First-principles data

CaMgAuIn in Cmc21 | DFT-PBEsol | mean atomic volume 22.9 Å³/atom
Heusler MnCo2Si in Fm-3m | r2SCAN+rVV10 | net spin magnetisation per cell 40 μB | maximum site-projected spin moment 3.135 μB [measured: ordered moment = 3.57 μB (Heusler, for Mn)]
Cd2CuP2O8 in P-1, (001) facet, 6.5 Å thick layer | DFT-PBEsol | maximum site-projected spin moment 0.612 μB
MgMnBi2S4Br2 in C2/m, (110) facet, 11.1 Å thick layer | hybrid DFT (HSE06) (remark: not the ground state) | magnetic moment 0.50 μ_B/atom
Cu2SiSe4 in I-42m, (101) surface, 14.2 Å film | hybrid DFT (HSE06) (remark: doubtful: it includes the strain energy of another functional's geometry) | specific surface energy 0.19 J/m2
TaPt2Ni in Pmmn, (100) surface, 4.4 Å film | HSEsol+SOC | theoretical band gap 0.00 eV
FeSi-type PdAl, As atom occupying an Al lattice site (As_Al), substitution level 1/16 | r2SCAN-L | N(E) within ~0.4 eV of EF 0.199 states/eV per atom
Nb2MoSi2 in P4/mbm, Ta atom occupying a Mo lattice site (Ta_Mo), substitution level 1/6 | DFT (r2SCAN) | cell length a 6.608 Å | length of lattice vector c 3.527 Å | average bond length at the dopant site (4 nearest neighbors) 2.632 Å | relative change in volume per atom 0.508 %
Hg2Zn3Se2Te3 in R3m | DFT (r2SCAN) | hole effective mass mh* harmonically averaged over directions 0.102 m₀
NiTcBr6 in P-31m, neutral Br interstitial (Br_i), 24-atom supercell | rev-vdW-DF2 (remark: doubtful: the run may have ended in a false, metastable or unconverged electronic or spin state) | maximum site-projected spin moment 1.190 μB
Ir2Co3 in I4/mmm, (110) facet, 3.7 Å thick layer | PBEsol+DMFT | long-time d-shell moment in the paramagnet (maximum over sites) 1.342 μB | highest instantaneous on-site magnetic moment of the d electrons 1.785 μB | effective mass enhancement 3.626
CaFeNiAs2 in I-4m2 | OFR2 (remark: not the ground state; doubtful: it includes the strain energy of another functional's geometry) | formation energy -0.61 eV/atom
ordered Hf0.25Zr0.75S2 in P2/m | B3LYP | theoretical maximum gap around the Fermi energy 2.162 eV | theoretical ε(lowest unoccupied) − ε(highest occupied) 2.162 eV
CoNiZnGe in F-43m, (110) surface, 6.0 Å film | DFT-PBEsol | theoretical band gap 0.00 eV
V5Pd7 in C2/m | DFT (r2SCAN) | formation energy -0.21 eV/atom
BiF2Cl in Cmcm, (001) facet, 7.2 Å thick layer | vdW-DF3-opt1 | ionisation energy 8.26 eV
1T-TiS2 in P-3m1, Se substituting for Ti, 1 in 9 | r2SCAN+D3(BJ) | cell length a 3.429 Å | length of lattice vector c 5.701 Å | average bond length at the dopant site (6 nearest neighbors) 2.443 Å | relative change in volume per atom 1.621 %
Pt6Ni5Si in Cmmm | DFT (LDA) | theoretical band gap 0.00 eV
TaVRuAl in F-43m | MS0 | theoretical ε(lowest unoccupied) − ε(highest occupied) 0.039 eV
FeNiTi2O6 in R3 | hybrid DFT (HSE06) | theoretical band gap 1.94 eV
KPbBr3 (potassium lead tribromide) in Cmcm | DFT (r2SCAN) | formation energy -1.57 eV/atom
TiB in Pnma, Al substituting for B, 1 in 16 | DFT (LDA) | N(E) within ~0.4 eV of EF 0.559 states/eV per atom
LaRhSn2 in Cmcm, (001) facet, 9.2 Å thick layer | DFT (r2SCAN) | electron work function 4.10 eV
Co2PtNi9 in P4/mmm, Cu atom occupying a Ni lattice site (Cu_Ni) (site 1 of 4), doped with 11.1% copper | DFT (LDA) | N(E) within ~0.4 eV of EF 1.412 states/eV per atom | spin polarization P close to the Fermi level -57.67 % | net spin magnetisation per cell 8.352 μB | maximum site-projected spin moment 1.683 μB
YSc4InN6 in Pm, neutral Sc vacancy (site 4 of 4), 24-atom cell, from the pure elements | DFT (r2SCAN) | formation enthalpy 10.37 eV
Heusler TiPd2Al in Fm-3m | HSE03 | N(E) within ~0.4 eV of EF 0.604 states/eV per atom
Cd6Zn2SSe7 in P3m1, neutral Zn-on-Cd antisite (Zn_Cd) (site 3 of 6), 48-atom supercell | hybrid DFT (HSE06) | theoretical maximum gap around the Fermi energy 1.599 eV | theoretical ε(lowest unoccupied) − ε(highest occupied) 1.599 eV
Ru3CuAl4 in P4/mmm, neutral Ru-site vacancy (V_Ru) (site 3 of 3), 32-atom cell, μi = μi(pure element) | DFT (r2SCAN) | formation enthalpy 1.47 eV
Ni3Au2Zn3 in P-4m2, Li substituting for Au (next to 4 Ni and 8 Zn), 12.5% Li | DFT (r2SCAN) (remark: doubtful: the k-mesh, or the interpolation on it, may be too coarse) | N(E) within ~0.4 eV of EF 0.537 states/eV per atom
Na3Ca2TaO6 in Fddd, S atom occupying an O lattice site (S_O) (site 1 of 2), substitution level 1/12 | hybrid DFT (HSE06) | theoretical maximum gap around the Fermi energy 4.668 eV | theoretical ε(lowest unoccupied) − ε(highest occupied) 4.668 eV
FrCs3H4O4 in P1 | DFT (r2SCAN) | Debye temperature from elastic constants 181.1 K
VMoO5 (vanadyl molybdate) in P4/n, La atom occupying a Mo lattice site (La_Mo), substitution level 1/4 | DFT (r2SCAN) | N(E) within ~0.4 eV of EF 0.159 states/eV per atom | spin polarization P close to the Fermi level 47.74 % | net spin magnetisation per cell 0.963 μB | maximum site-projected spin moment 0.152 μB